DFT results

## N vacancy plus H close to the interface between SiO2 and a polar face of GaN, 3.9 Å inside GaN from interface 1, SiO2/GaN on the (0001) Ga face
HISS results
remark: one site in one model; a metastable level in HSE06; the passivant doesn't stay bonded at the defect; the same calculation in HSE06 missed its lab check
trap energy ET − EV for the +2/+1 transition, with respect to the GaN valence band: 2.84 eV

## vacant Ga site near the interface of pseudomorphic Al0.25Ga0.75N on GaN(0001), 1.6 Å deep on the Al0.25Ga0.75N side of interface 1 with Ga-polar (0001) GaN, 4 N neighbours
TASK results
remark: one site in one model; the same calculation in HSE06 missed its lab check
trap energy ET − EV for the 0/-1 transition, with respect to the GaN valence band: 0.87 eV
trap energy ET − EV for the -1/-2 transition, with respect to the GaN valence band: 1.24 eV
trap energy ET − EV for the -2/-3 transition, with respect to the GaN valence band: 1.73 eV

## O vacancy with added H near the Al2O3/GaN(0001) interface, a-Al2O3/GaN(0001) Ga-face, interface 1, 1.1 Å into the a-Al2O3
TASK results
remark: one site in one model; one charge is only metastable; the passivant doesn't stay bonded at the defect; includes a wider rearrangement of the stack; the same calculation in HSE06 missed its lab check
trap energy ET − EV for the +2/+1 transition, with respect to the GaN valence band: -0.72 eV

## S on N's site with added H near the interface of Si3N4 on the polar faces of GaN, 3.9 Å inside GaN from interface 1, Si3N4/GaN on the (0001) Ga face
r²SCAN results
remark: one site in one model; one charge is only metastable; the same calculation in HSE06 missed its lab check
trap energy ET − EV for the +2/+1 transition, with respect to the GaN valence band: 2.52 eV

## interstitial H in the near-interface region of the Al2SiO5/GaN(0001) system, site in GaN, distance to interface 1 = 3.9 Å, GaN(0001) of Ga polarity next to Al2SiO5, q = +1: bound to 1 N, q = -1: bound to 3 Ga
TASK results
remark: one site in one model; one charge is only metastable; the H stays a proton, with its electrons on the stack's own atoms; the same calculation in HSE06 missed its lab check
trap energy ET − EV for the +1/0 transition, with respect to the GaN valence band: 3.22 eV

## Ga vacancy near the GaN(0001)/HfO2 interface, 6.1 Å deep in GaN from interface 1, the Ga-polar (0001) face of GaN in contact with HfO2, 4-fold N coordinated
TASK results
remark: one site in one model; a metastable level in HSE06; not converged with the cell's size; the same calculation in HSE06 missed its lab check
trap energy ET − EV for the -2/-3 transition, with respect to the GaN valence band: 1.26 eV